{"compound": "Ba2Br3H3O3Sr", "space_group": "R3", "method": "HSE06", "calculated band gap [eV]": 5.5}
{"compound": "elpasolite AlCs2F6K", "space_group": "Fm-3m", "method": "PET-OMAD-S (machine-learned potential)", "remark": "without LO-TO splitting", "highest zone-center phonon frequency [cm-1]": 546}
{"compound": "In7N2P5", "space_group": "R3m", "method": "SevenNet-l3i5 (machine-learned potential)", "bulk modulus [GPa]": 62}
{"compound": "Hg6SSe2Te3", "space_group": "P3m1", "method": "Stillinger-Weber (force field)", "elastic constant C44 [GPa]": 15.02, "Poisson's ratio (Hill average)": 0.348, "longitudinal speed of sound in a polycrystal [km/s]": 2.927, "transverse speed of sound in a polycrystal [km/s]": 1.414, "elastic Debye temperature [K]": 151.9}
{"compound": "Ca3Cd2Se4Te", "space_group": "Cm", "method": "PBEsol", "remark": "doubtful", "hole mass (harmonic mean over directions) [m_e]": 0.381}
{"compound": "SrAu4ZnIn", "space_group": "I-4m2", "method": "PBEsol", "lattice constant a [Å]": 7.099, "lattice constant c [Å]": 5.462, "density [g/cm³]": 12.74, "mean distance to the nearest neighbour [Å]": 2.806}
{"compound": "Ba3TaN3", "space_group": "Cmcm", "method": "SG4", "hole mass (harmonic mean over directions) [m_e]": 0.736}
{"compound": "ordered Cs0.5Rb0.5HTe", "space_group": "Pm", "system": "keeping the CsRbH2Se2 lattice", "method": "r²SCAN", "mean electronic relative permittivity": 3.505, "long-wavelength refractive index (mean over directions)": 1.872}